First-principles data

hybrid DFT (HSE06) run on K2LiScBr6 (P4/mcc) (remark: doubtful: it includes the strain energy of another functional's geometry) finished: ΔE relative to the I4/m configuration = 38.54 meV atom⁻¹
hybrid DFT (HSE06) run on Sr₂ScNbO₆ (P4/mcc) finished: ΔE relative to the I4/m configuration = 23.43 meV atom⁻¹
hybrid DFT (HSE06) run on Ca₂HfTiO₆ (P4/mbm) finished: ΔE relative to the I4/m configuration = 5.185 meV atom⁻¹